{"formula": "Ta₂Nb₅WC₂N₆", "sg": "I4mm", "xc": "PBE", "remark": "doubtful: it includes the strain energy of another functional's geometry", "alloy formation enthalpy from the P4mm parent compounds TaNb₃CN₃ and TaW₃CN₃ [meV/atom]": 23.33}
{"formula": "TaNbW2CN3", "sg": "P4mm", "xc": "PET-OMAD-S (machine-learned potential)", "alloy formation enthalpy from the P4mm parent compounds TaNb₃CN₃ and TaW₃CN₃ [meV/atom]": 46.24}